DD-PBE0 on HSE06 geometries gives a nearest-neighbor H_i–Sr_La pair in hexagonal La2O3 (charge -1, spin 1/2, about Cs symmetry, nucleus: La with 7 O at 2.35 to 2.74 Å, 4.84 Å from the atom with the most spin, mean of 2 alike) (remark: this charge is never the stable one; the isotropic part lacks core polarization) an isotropic part of the ¹³⁹La hyperfine tensor of 19.9 MHz and a ¹³⁹La dipolar hyperfine term A_dip (A∥ = A_iso + 2A_dip) of 3.19 MHz.